Relaxed structures from a DFT study of Ti on Sb's site in BiSbTe3 (P2/m)

They can include metastable forms and reference structures, such as a clean host or a free molecule. Learned potentials proposed many of the starting structures, and made any amorphous part.

A periodic cell (Bi10Sb9Te30Ti, net moment 1 μB), relaxed in DD-RSH-CAM:
50
Lattice="-7.5259 8.6777 0.0044 5.0161 4.3389 10.3884 2.5098 8.6777 -10.3928" pbc="T T T"
Sb 1.285 10.869 -8.444
Bi -2.534 13.024 -8.438
Te 0.099 13.036 -6.762
Te 0.086 8.681 -6.712
Te 3.715 10.854 -6.655
Te -3.836 15.191 -6.658
Te -1.195 6.505 -3.784
Te -1.211 15.182 -3.758
Te -5.102 13.037 -3.683
Te 2.314 8.826 -3.563
Te -1.038 10.836 -3.588
Te 2.356 12.875 -3.533
Bi -2.491 8.674 -2.076
Bi 5.015 12.988 -2.076
Sb 1.246 6.542 -2.025
Sb -6.281 10.834 -2.025
Bi -2.472 12.995 -2.046
Sb 1.248 15.127 -2.02
Bi -2.55 17.347 -2.046
Ti 1.238 10.842 -1.813
Te 0.05 8.798 -0.099
Te 3.627 10.86 -0.109
Te 0.096 12.876 -0.109
Te -0.005 4.327 -0.023
Te -3.767 6.507 -0.023
Te 3.752 6.505 -0.013
Te -3.763 10.833 -0.019
Te 3.764 15.187 -0.016
Te -0.01 17.35 -0.023
Te 0 21.684 -0.006
Bi 2.494 4.347 2.006
Sb -1.244 6.494 1.995
Bi -5.029 8.701 2.003
Bi 2.499 8.682 2
Sb -1.23 10.843 1.964
Sb 6.328 10.881 2.003
Bi 2.508 13.025 2.037
Sb -1.256 15.213 2.017
Te 1.211 6.509 3.724
Te 5.116 8.637 3.666
Te -2.405 8.663 3.655
Te 1.206 10.841 3.737
Te -2.415 12.99 3.664
Te 1.196 15.192 3.713
Te 3.802 6.495 6.608
Te -3.732 10.829 6.624
Te -0.103 8.672 6.698
Te -0.095 13.028 6.68
Bi 2.517 8.658 8.334
Sb -1.272 10.817 8.385

A periodic cell (Bi10Sb9Te30Ti, charge -1, net moment 2 μB), relaxed in DD-RSH-CAM:
50
Lattice="-7.5259 8.6777 0.0044 5.0161 4.3389 10.3884 2.5098 8.6777 -10.3928" pbc="T T T"
Sb 1.288 10.884 -8.429
Bi -2.54 13.038 -8.411
Te 0.093 8.673 -6.696
Te 0.101 13.022 -6.748
Te 3.721 10.858 -6.644
Te -3.823 15.193 -6.647
Te -1.188 6.517 -3.775
Te -1.19 15.167 -3.761
Te -1.141 10.842 -3.66
Te -5.103 13.026 -3.679
Te 2.373 8.712 -3.605
Te 2.382 12.969 -3.574
Bi -2.481 8.692 -2.066
Bi 4.996 12.996 -2.065
Bi -2.545 17.329 -2.051
Sb 1.28 6.53 -2.037
Sb -6.277 10.833 -1.999
Bi -2.463 12.977 -2.046
Sb 1.265 15.137 -2.025
Ti 1.244 10.836 -1.878
Te -0.009 4.311 0.008
Te -3.775 6.503 -0.003
Te 3.744 6.508 0.007
Te -7.518 8.673 0.008
Te 0.03 8.75 -0.043
Te -3.767 10.839 -0.006
Te 3.707 10.851 -0.047
Te 0.056 12.928 -0.048
Te 3.769 15.187 -0.004
Te -0.002 17.366 0.013
Sb -1.202 10.851 1.937
Bi 2.514 4.358 2.031
Sb -1.242 6.51 2.01
Bi -5.025 8.693 2.025
Bi 2.511 8.682 1.999
Sb 6.308 10.874 2.003
Bi 2.524 13.026 2.028
Sb -1.232 15.209 2.012
Te 1.213 6.514 3.73
Te -2.406 8.652 3.664
Te 5.119 8.652 3.668
Te 1.207 10.851 3.724
Te -2.406 13.01 3.664
Te 1.192 15.188 3.716
Te 3.811 6.5 6.623
Te -3.739 10.828 6.63
Te -0.1 8.681 6.713
Te -0.106 13.021 6.705
Bi 2.534 8.666 8.349
Sb -1.275 10.823 8.411
